Calculated properties

According to PBEsol on HSE06 geometries, Os$_{\mathrm{Ga}}$ in monoclinic Ga$_2$O$_3$ (charge +2, spin 3/2, on the Ga site with 6 O at a mean 2.00 Å, about Cs symmetry, nucleus: Ga with 6 O at 1.90 to 2.19 Å, 3.14 Å from the atom with the most spin, mean of 2 alike) has a N↑ − N↓ in the atom's Voronoi cell of 0.014 electrons.
At the r2SCAN+rVV10 level, AlEt3 adsorbed on bare GaN(10-10) (coverage 1.01 per nm², intact) (remark: not checked against measurements; counts from the monomer, though the vapour can be largely dimers; at best metastable, as a reacted form is lower in r2SCAN+rVV10) shows an adsorption energy E$_{ads}$ (negative = exothermic) of -2.90 eV.
At the ωB97M-V//ωB97X-D3(BJ) level, the gas-phase dissociation SnCl2(NMe2)⁺ → SnCl2 + NMe2⁺ (rearranged) (remark: not checked against measurements; the ion is at best metastable) shows a fragmentation energy at 0 K of -1.20 eV.
At the ωB97X-D3(BJ) level, the gas-phase adduct of BBr$_3$ with CH$_3$CH(CH$_3$)OH preceding protonolysis to BBr$_2$OCH(CH$_3$)$_2$ and HBr (multiplicity: singlet) shows a r(H–Br) for the bond made in the reaction of 2.69 Å and a Mayer bond order (MBO) of the H–Br bond created during the reaction of 0.03.
According to HSE06, Cu on Hf's site in HfSiO4 [I41/amd] (charge -2, spin 1/2, about C2v symmetry, nucleus: O with 1 Si at 1.61 Å, 1 Cu at 2.11 Å and 1 Hf at 2.17 Å, 2.11 Å from the atom with the most spin, mean of 2 alike) has a ¹⁷O HFC principal value A$_{ii}$ (lowest in magnitude) of -27.9 MHz, an oxygen-17 hyperfine interaction tensor eigenvalue with the middle absolute value of -27.9 MHz, a largest-magnitude principal value of the ¹⁷O hyperfine tensor of -43.8 MHz and a core-polarization contribution to the ¹⁷O isotropic hyperfine coupling constant of 3.33 MHz.
According to HSE06 on r2SCAN geometries, a Ga atom (bonded to 4 O and 1 H; to 4 O without the defect; 2.00 Å from the defect) at interstitial H (charge -1; as H on metal; nearest metals Ga at 1.7 Å, Ga at 2.0 Å, In at 3.1 Å, In at 3.1 Å and In at 3.3 Å) in amorphous InGaO_x (In/Ga = 1/1) (remark: such values missed their lab check; a learned potential made the glass; usually not the lowest form at this charge) has a ⁷¹Ga quadrupole coupling C_Q (eQV_zz/h) of 21.7 MHz.
According to HSE06, Al on Y's site next to Al on Y's site in cubic Y2O3 [Ia-3] (charge +1, spin 1/2, on the Y site with 6 O at a mean 2.28 Å and the Y site with 6 O at a mean 2.28 Å, about C1 symmetry, nucleus: Y with 6 O at 2.22 to 2.38 Å, 4.68 Å from the atom with the most spin) (remark: a lower, rearranged state exists; the isotropic part lacks core polarization) has an yttrium-89 principal hyperfine coupling closest to zero of -0.95 MHz, an yttrium-89 principal hyperfine coupling of intermediate magnitude of -0.97 MHz and a ⁸⁹Y principal hyperfine coupling constant (largest in magnitude) of -3.46 MHz.
According to transition-state theory with Eckart tunneling on ωB97M-V//ωB97X-D3(BJ), gas-phase HF activation by Ru(CO)$_3$ through oxidative addition to yield RuHF(CO)$_3$ (remark: this method missed its lab check on rates; overstated, as the saddle lies below the reactants; may be far slower at low pressure) has a decadic logarithm of the reaction rate constant in cm³ per molecule per second at 100 °C in the high-pressure limit of -11.5, a decadic logarithm of the reaction rate constant in cm³ per molecule per second at 200 °C in the high-pressure limit of -11.9, a decadic logarithm of the reaction rate constant in cm³ per molecule per second at 300 °C in the high-pressure limit of -12.1 and a decadic logarithm of the reaction rate constant in cm³ per molecule per second at 400 °C in the high-pressure limit of -12.2.
According to r²SCAN, rock salt Zn0.67Mg0.33O with Sc on 4.17% of the cation sites and compensating vacancies on 2.08% of the cation sites (stress-free, one quasi-random Zn29Mg16Sc2O48 cell) (remark: the same calculation in r2SCAN+rVV10 missed its lab check) has a relative energy (wurtzite phase = 0) of 18.4 meV per formula unit.
According to r²SCAN, single layer Pb$_2$SeTe of SnS type (upper: Pb and Se, lower: Pb and Te) (polar initial guess, then relaxed) (remark: not checked against measurements) has an effective charge per metal atom averaged over the polar displacement of 4.6 e.
At the RPBE//rev-vdW-DF2 level, the reaction Ru(acac)2(CO)2* + H* → Ru(acac)(CO)2* + Hacac* on Ru(10-11) (Hacac: acetylacetone (enol), acac: acetylacetonate) (remark: the path may rise further; the barrier may be far too high, as the path may not begin at the reactant's lowest pose; only an estimate, as no saddle converged) shows an activation barrier from reactants adsorbed at infinite separation of 1.54 eV.
According to r2SCAN ΔSCF on r2SCAN+rVV10 geometries, a C atom (in C4H9O; bonded to 3 H and C; one of 3 alike) of reacted Hf(OtBu)4 (split into C12H27HfO3 (on O) and C4H9O (on Mo)) on Mo(110) slab with a p(2×1) array of O adatoms in threefold-coordinated hollows (½ monolayer) (surface concentration Γ = 0.55 nm⁻²) (remark: its lab check passed, but had no case like this; other products may be lower) has an E$_B$(C 1s) (E$_F$ = 0, calibrated to one experimental line) of 284.27 eV.
At the PBE0-D3(BJ)//ωB97X-D3(BJ) level, the gas-phase addition Mo((CH3)3CN)2Cl2 + SiH2Cl2 → Mo(SiH2ClNC(CH3)3)((CH3)3CN)Cl3 (remark: not checked against measurements) shows a ΔH$_{rxn}$ at 298 K of -37.3 kJ mol⁻¹.
According to r²SCAN, a free-standing 0.89 nm thick (100) film of TaC [Fm-3m] (4 atomic layers, 300 K, current along [001]) (remark: not checked against measurements) has a width-normalized ballistic conductance of 10.2 G₀/nm, a specific ballistic conductance G$_b$/A of 0.886 ×10¹⁵ S/m², a specific ballistic conductance (G/A) divided by its bulk value of 0.942 and a fraction of bulk conductivity at the same constant scattering time of 0.825.
At the RPBE//r2SCAN+rVV10 level, the etch step (*Si)SiF3 + F(g) → *Si• + SiF4(g) (F• breaking the last Si-Si back bond; once the site has reacted with 2 F2) on Si$_{0.5}$Ge$_{0.5}$(100)-(2×1) with its dimer atoms each bearing one F (Si site starting with three Si–F bonds (1.56, 1.58, 1.59 Å) and one Si–Si bond (2.34 Å), 1.22 nm² periodic cell) (remark: r2SCAN+rVV10 missed its lab check on barriers; its electronic state is in doubt; no saddle was found; one random arrangement of the alloy; semilocal DFT tends to lower or remove radicals' barriers) shows an overall energy barrier, desorption included (largest energy rise from any state to any later state) of 0.00 eV.
At the HSE06 on r2SCAN geometries level, InAs [F-43m, cubic] (tensile axis ∥ [221], all other σ$_{ij}$ = 0) (remark: the same calculation in r2SCAN missed its lab check) shows an estimated ideal tensile strength σ$_{ideal}$ at the r2SCAN peak-stress strain of 10.9 GPa.
According to RPBE//rev-vdW-DF2, the reaction Ir(C2H4)2(acac)* → Ir(CH3C(O)CC(CH3)O)(C2H4)2* + H* on Ir(111) precovered with 5.0 C2H5 per nm² (1.61 nm² cell, acac: acetylacetonate) (remark: the barrier may be far too high, as the top wasn't joined to the reactant; any barrier to entering the layer is left out; no saddle, as the path falls straight to the products) has an E$_{max}$(proposed path) − E(gas-phase reactant) of 6.07 eV.
According to HSE06, a nearest-neighbor Y$_{\mathrm{Zr}}$–Ta$_{\mathrm{Zr}}$ pair in monoclinic ZrO$_2$ (charge +1, spin 1/2, about C1 symmetry, nucleus: Ta with 7 O at 1.91 to 2.23 Å, part of the defect, 3.71 Å from the atom with the most spin) (remark: transition-metal guests' couplings missed their lab check; the PAW potential made test molecules' isotropic parts too large; the isotropic part lacks core polarization; in a test radical the isotropic part was over 25% off the all-electron value) has an isotropic hyperfine coupling constant of ¹⁸¹Ta of -3.02 MHz.
At the r2SCAN+rVV10 level, an O atom (in HOZn; bonded to H and Zn; accepting an H bond from O) of the adsorbed product of the step O-ZnEt* + H2O → O-Zn(OH)* + C2H6 (earlier: ZnEt2 binds at O-H and loses Et as C2H6) on hydroxylated cubic bixbyite In$_2$O$_3$(111) (3.4 bridging OH/nm²) (surface concentration Γ = 0.56 nm⁻²) (remark: the product may have lower forms) shows a r(O-H) of 0.96 Å, a r(O-Zn) of 1.82 Å, a H-to-acceptor distance in the hydrogen bond received from oxygen of 1.90 Å and a height above the topmost non-hydrogen atom of the adsorbate-free surface of 2.1 Å.
According to r2SCAN+rVV10, cation-codoped polar orthorhombic HfO$_2$ containing Ga (9.38% of cation sites) and V (9.38% of cation sites) (fully relaxed, one Hf$_{26}$Ga$_3$V$_3$O$_{64}$ special quasirandom structure (SQS), single-domain, x_1 along the long axis and x_3 along P, with P referenced to fluorite) (remark: not checked against measurements; uncertain, as one strain is very soft) has a d31 of -14.0 pm/V, a d32 of -1.6 pm/V, a d15 of -13.5 pm/V and a d24 of 7.7 pm/V.
At the DD-PBE0 on HSE06 geometries level, interstitial vanadium next to substitutional gold in diamond cubic Si (charge 0, spin 1, about C3v symmetry, nucleus: V with 9 Si at 2.46 to 2.75 Å and 1 Au at 2.58 Å, part of the defect and with the most spin) shows a N↑ − N↓ in the atom's Voronoi cell of 1.925 electrons.
According to PBEsol + non-self-consistent spin-orbit coupling on rescaled r2SCAN geometries, a freestanding 1.11 nm thick membrane with (001) surface orientation, made of Al$_3$Hf [I4/mmm, tetragonal] (Al3Ti-type (D022), 5 atomic planes, Al-terminated top and bottom, 300 K, transport direction [110]) (remark: not checked against measurements) has a width-normalized ballistic conductance of 6.50 G₀/nm, a specific ballistic conductance G$_b$/A of 0.456 ×10¹⁵ S/m², a specific ballistic conductance (G/A) divided by its bulk value of 0.999 and a fraction of bulk conductivity at the same constant scattering time of 0.674.
According to rev-vdW-DF2, SiBr adsorbed on Si-terminated ZrSi$_2$(021) (axes c < a < b) has a net QTAIM charge on the adsorbate of -0.31 e, a ΔΦ upon adsorption (1 adsorbate per 0.92 nm²) of 0.13 eV and a maximum harmonic vibrational wavenumber of the adsorbate of 415 cm⁻¹.
According to HISS, the C-for-Si substitution in the near-interface region of SiO$_2$ on polar-oriented 4H-SiC (0.9 Å into the amorphous SiO2 from interface 2, the C face, (000-1), of 4H-SiC against SiO2, at a site bonded to 1 C + 3 O) (remark: one site in one model; one charge is only metastable; the same calculation in HSE06 missed its lab check) has a (0/-1) charge transition level above the VBM of 4H-SiC of 5.57 eV, a (0/-2) charge transition level above the VBM of 4H-SiC of 4.95 eV and a (-1/-2) charge transition level above the VBM of 4H-SiC of 4.32 eV.
According to HSE06, a vacant N site near the interface of Si$_3$N$_4$ on both polar faces of GaN (GaN side of interface 2, the N-face (000-1) of GaN facing Si$_3$N$_4$, 0.8 Å in, 3 Ga and 1 Si neighbours) (remark: one site in one model) has a total spin magnetic moment (q = -2) of 1 Bohr magnetons, a minimum cross-vacancy Si-Ga distance, q = -2 of 2.44 Å and a maximum Hirshfeld spin moment on a single atom (Ga), charge state -2 of 0.21 Bohr magnetons.
According to rev-vdW-DF2, HCHO* → CH$_2$* + O* on η2-CuAl(001) (Al/Cu-terminated, axis convention b < c < a) (remark: not checked against measurements) has a reaction energy with each species adsorbed separately of -0.76 eV.
According to r2SCAN-D4/SMD//B3LYP-D4 with 12 explicit outer waters, the aqueous equilibrium [Cr(NH2OH)(H2O)5]³⁺ ⇌ [Cr(NH2OH)(OH)(H2O)4]²⁺ + H⁺ (ligand, in any protonation state: hydroxylamine) (remark: the same calculation in ωB97M-V/SMD missed its lab check; the method's mean absolute error on like measurements is 2.6 log units) has a −log K$_a$ at 25 °C of -0.6.
At the r²SCAN level, a nearest-neighbor H$_{\mathrm{i}}$–Nb$_{\mathrm{Hf}}$ pair in monoclinic HfO$_2$ (total spin moment of 0 μB in the +2 charge state and 1 μB in the +1 charge state, with a metastable structure in the +1 charge state) (remark: the pair isn't bound at some charges; such barriers missed their lab check, and real ones can be far lower) shows a classical e⁻ capture barrier (CCD curve crossing, q$_{initial}$ = +2) of 0.22 eV and a Marcus activation energy for electron capture by the defect in charge state +2 of 0.19 eV.
At the r2SCAN on HSE06 geometries level, Be on Al's site in alpha-Al2O3 [R-3c] (charge +1, spin 1, about C1 symmetry, nucleus: O with 4 Al at 1.88 to 2.02 Å, 2.45 Å from the atom with the most spin) (remark: in a test radical the isotropic part was over 25% off the all-electron value) shows an isotropic ¹⁷O HFCC of -14.7 MHz and a ¹⁷O dipolar hyperfine coupling T (A∥ = a$_{iso}$ + 2T) of -14.2 MHz.
At the PBE0-D3(BJ)//ωB97X-D3(BJ) level, the product complex of the gas-phase ligand exchange Cu(iPr-amd) + BCl3 → CuCl + BCl2N(C(CH3)(NCH(CH3)2))(CH(CH3)2) (singlet; iPr-amd: N,N'-diisopropylacetamidinate) (remark: not checked against measurements) shows an enthalpy at 298 K with respect to the infinitely separated reactants of -293.3 kJ mol⁻¹.
At the PBEsol on r2SCAN geometries level, interstitial vanadium diffusion in Nb$_4$N$_3$ [I4/mmm, tetragonal] (remark: not checked against measurements) shows an E$_m$ (3D) of 2.81 eV and a dissolution energy of V at the rate-limiting saddle point (reference: bulk vanadium) of 7.82 eV.
At the ωB97X-D3(BJ) level, the product complex of the gas-phase ligand exchange MgCp2 + AlCl3 → MgCpCl + AlCpCl2 (multiplicity: singlet) shows a Mg–C distance (bond broken in the reaction) of 4.91 Å, a Mayer bond order (MBO) of the Mg–C bond cleaved during the reaction of 0.00, an Al–Cl distance (bond broken in the reaction) of 2.25 Å, a Mayer bond order (MBO) of the Al–Cl bond cleaved during the reaction of 0.75, a r(Mg–Cl) for the bond made in the reaction of 2.48 Å and a Mayer bond order (MBO) of the Mg–Cl bond created during the reaction of 0.38.